formula & symmetry & method & remark & result \\
\hline
Li$_{2}$TlSb & Fm-3m & DFT (r2SCAN) & - & magnetic moment per atom 0.0 μB per atom \\
Li$_{6}$Zn$_{2}$O$_{5}$ & C2/m & hybrid DFT (HSE06) & - & calculated minimum direct band gap 4.46 eV \\
InSI & Pmmn & r2SCAN+rVV10 & - & ΔH$_{f}$ -0.7 eV/atom \\
Y$_{2}$AsTe$_{3}$ & P-4m2 & linear response in PBEsol & - & λ 0.34 \\
PaTaTc2 & Fm-3m & PBEsol, Reuss's bound at 300 K & - & PBEsol-calculated K$_{Reuss}$ at room temperature 207 GPa \\
NdIrPt2Be2 & Cmmm & r2SCAN+rVV10, from the Fermi surface & - & average plasma frequency 5.49 eV \\
SrCaPb$_{4}$Sn$_{2}$ & P4/mmm & DFT (r2SCAN) & - & calculated bandgap energy 0.0 eV \\
Li$_{2}$ZnCl$_{4}$ & I-42m & DFT (r2SCAN) & - & high-frequency relative permittivity 2.54; min. optical phonon freq. (Γ point) 83 cm-1; maximum phonon frequency ω$_{max}$ at Γ (with NAC) 406 cm-1; mean wavenumber of the polar vibrational modes 182 cm-1 \\
MgPdGa & Pnma & DFT-PBEsol & - & average linear CTE at room temperature from full quasi-harmonic PBEsol calculations 20.0 ppm/°C; PBEsol percentage of the other modes' thermal expansion cancelled at room temperature by phonons that stiffen on expansion 0.0 %; PBEsol product Bα_L² of the 0 K bulk modulus and the squared mean linear expansivity at room temperature 25.5 J/(m³ K²) \\
YCuS2 & Pnma & r2SCAN+rVV10 & - & magnetic moment per atom 0.0 μB per atom \\
α-GeTe & - & DFT (r2SCAN) & - & magnetic moment per atom 0.0 μB per atom \\
BiPo & P-3m1 & DFT (r2SCAN) & only rough, in a semimetal & second-highest principal plasma energy divided by the highest 1 \\
SbF$_{3}$ & Aea2 & a switching path (energies and Berry phases in r2SCAN) & - & intrinsic coercive field 19.2 MV/cm \\
AuICl2 & P3121 & r2SCAN+D4 & - & volume per atom 34 Å³ per atom \\
BiGeAsO$_{6}$ & P312 & DFT (r2SCAN) & - & magnetic moment per atom 0.0 μB per atom \\
Hg$_{2}$BrF$_{3}$ & Cm & HSE06+D3 & - & calculated minimum direct band gap 2.92 eV; D$_{calc}$ 7.92 g/cc; decomposition energy (negative if stable) 49 meV/atom \\